When a monoclinic CuGaPt4(100) slab in C2/m (11.0 Å film) is calculated with mBEEF, the work function φ is 5.77 eV.
When an orthorhombic F4Ir(010) slab in Fdd2 (11.9 Å film) is calculated with r²SCAN, the total magnetic moment per atom is 0.36 μ_B/atom.